ZrZnPbAl (Pmmm) ((001)-plane biaxial strain: -0.8%) was studied in GAM, where its calculated band gap equals 0.0 eV. CsRbLaRuO6 (F-43m) was studied in BLYP, where its density of states within about 0.2 eV of the Fermi level equals 0.568 states/eV per atom. Ba2CoPtN (P4/mmm) (at 4 GPa) was studied in HISS, where its calculated band gap equals 0.0 eV. CaAg2SnS4 (I222) was studied in r2SCAN, where its hole mass (harmonic mean over directions) equals 0.449 m_e. Pd6Au5In (P2/m) was studied in PBEsol, where its volume equals 16 Å³/atom. SrCu2O3 (Cmmm) (uniaxial strain ∥ [001]: -3%) was studied in MACE-MPA-0 (machine-learned potential), where its volume equals 13 Å³/atom. Within r2SCAN, Pt3O8 (R-3) is found to have a volume of 11 Å³/atom. YSO (P1) was studied in HISS, where its mean electron effective mass equals 0.94 m_e. Within rev-vdW-DF2, stannous bromide (SnBr2) (P-3m1) is found to have a shear modulus (Hill average) of 7.47 GPa, a Young's modulus (Hill average) of 19.36 GPa, an elastic constant C11 of 31.92 GPa, an elastic constant C12 of 10.87 GPa and an elastic constant C13 of 10.74 GPa. InGa6P7 (R3) was studied in TM (remark: doubtful: it includes the strain energy of another functional's geometry), where its formation energy equals -0.3 eV/atom. Within HSE06, BaBi2Sc2O7 (R32) is found to have a calculated band gap of 4.7 eV. MoH3F3 (R3m) (under an applied pressure of 8 GPa) was studied in GW (G0W0 from PBE), where its calculated smallest direct gap equals 5.133 eV.